Calculations on a single Pt atom on unsupported pristine trigonal-prismatic (1H) monolayer WSe2 at 2% equibiaxial tensile strain with rev-vdW-DF2 on r2SCAN+rVV10 geometries (remark: the same calculation in r2SCAN+rVV10 missed its lab check; the top is a crossing of two electronic states) yield a transition-state energy relative to the isolated atom, for passage through the sheet of -1.03 eV.